DFT results

| compound | space group | theory | result |
|---|---|---|---|
| calcium manganese vanadium oxide Ca₃Mn₂V₃O₁₂ | Ia3̄d, no. 230 | r2SCAN+U | closest V–O contact distance 1.75 angstrom; closest Mn–O contact distance 2.14 angstrom; closest Ca–O contact distance 2.42 angstrom |
| Sr₂PdPt₃Zn₄ intermetallic | P4̄m2, no. 115 | r²SCAN | σ_abs/V for a small spherical nanoparticle in water at λ = 400–700 nm 21 μm²/μm³; σ_abs/V for a small spherical nanoparticle in water at λ = 700–1350 nm 5.2 μm²/μm³ |
| O2 Po1 | Fm3̄m, no. 225 | r²SCAN | conduction-band density-of-states effective mass 1.2 m_e; effective density of states for electrons at T = 300 K 3.3e+19 per cm³; energy separation to the next conduction band 2.84 eV; effective mass (holes) 1.1 m_e; mdh* 2.8 m_e; effective density of states in the valence band at 300 K 1.2e+20 per cm³ |
| platinum gallium antimonide Pt₂GaSb | P6̄m2, no. 187 | r²SCAN | plasma frequency ωp 6.91 eV; RMS Fermi velocity 9.88 ×10⁵ m/s; figure of merit ρ0λ 10.4 ×10⁻¹⁶ Ω m²; minimum plasma frequency 5.36 eV; largest principal plasma frequency 7.56 eV; figure of merit ρλ along the optimal transport axis 8.70 ×10⁻¹⁶ Ω m² |
| lithium barium gallium fluoride LiBaGaF₆ | P312, no. 149 | r²SCAN | energy separation between the two highest valence bands 0.00 eV |
| LaAuIn₃ intermetallic | I4mm, no. 107 | r²SCAN | ε1 at 633 nm -3.4; Im(ε) at 633 nm 26 |
| PdAgSn₂ intermetallic | P3̄m1, no. 164 | r²SCAN | EFG tensor eigenvalue Vzz for Pd -4.18 ×10²¹ V/m²; electric field gradient asymmetry η at the palladium nucleus 0.00; absolute value of eQV_zz/h at the palladium nucleus 66.8 MHz; position of the highest-frequency peak in the palladium NQR spectrum 20.0 MHz; EFG tensor eigenvalue Vzz for Ag -8.77 ×10²¹ V/m²; electric field gradient asymmetry η at the silver nucleus 0.00 |
| strontium iridium tin antimonide SrIr₂SnSb | P4/nmm, no. 129 | r²SCAN | EFG tensor eigenvalue Vzz for Sr 2.51 ×10²¹ V/m²; electric field gradient asymmetry η at the strontium nucleus 0.00; absolute value of eQV_zz/h at the strontium nucleus 18.5 MHz; position of the highest-frequency peak in the strontium NQR spectrum 3.09 MHz; EFG tensor eigenvalue Vzz for Sn -9.60 ×10²¹ V/m²; electric field gradient asymmetry η at the tin nucleus 0.00 |
| MnZrF₆·5H₂O | C2, no. 5 | HSE | largest magnitude of the magnetisation integrated over one Mn-centred atomic sphere 4.26 μB |
| Cs3AuH4 | Imm2 | r2SCAN+rVV10 | closest Au–H contact distance 1.69 angstrom; closest Cs–H contact distance 2.88 angstrom |
| LaSc intermetallic | Cmcm, no. 63 | r²SCAN | shortest Sc–Sc bond length 3.19 angstrom; shortest La–La bond length 3.48 angstrom |
| Li2NiSnO4 | I-4m2 | r2SCAN+U | closest Sn–O contact distance 2.02 angstrom; closest Li–O contact distance 2.09 angstrom; closest Ni–O contact distance 2.09 angstrom |
| Nb6MnGa | Pm-3 | r²SCAN | unscreened intraband plasma energy 3.18 eV; energy of the lowest-lying plasmon 19.66 eV; −ε1/ε2 at 633 nm 0.32; solar absorptance αs (opaque) 33 %; VLT (10 nm film) 16 %; interband ε2 averaged over 800–2500 nm 73 |
| zirconium titanium aluminum antimonide Zr₆Ti₄Al₃Sb₃ | P6̄2m, no. 189 | r²SCAN | E_f -0.64 eV atom⁻¹ |
| Ru2HfAl | Fm-3m | r²SCAN | density of electronic states at εF 0.88 per eV per atom |
| Hf₅Nb intermetallic | P6̄2m, no. 189 | r²SCAN | CIE L* 82; a* (CIELAB colour) -3; CIE 1976 b* coordinate 2; C* 3 |